Computed values

We ran PBEsol on SrPt2ZnCd (I-4m2, #119) and found that its density of states within about 0.2 eV of the Fermi level is 0.390 states/eV per atom, its shear modulus (Hill average) is 22.83 GPa, its Young's modulus (Hill average) is 63.30 GPa, its elastic constant C11 is 109.2 GPa, its elastic constant C12 is 68.21 GPa and its elastic constant C13 is 92.33 GPa.